Simulation summary

Calculations on α-LiGaO₂ (space group R3̄m, #166) with the Bethe-Salpeter equation (on r2SCAN's bands) yield a total oscillator strength density of the lowest-lying bright exciton of 1.07 per nm³, a ΔE_ST of 92.2 meV, a f_osc (first bright exciton, optimal polarization) of 3.2 per nm³, a Bethe-Salpeter binding energy E_b of the first singlet exciton of 0.502 eV, an energy of the first bright exciton relative to the lowest singlet exciton of 84 meV and an energy difference ΔE between the first non-dark singlet state and the lowest singlet state of 84 meV.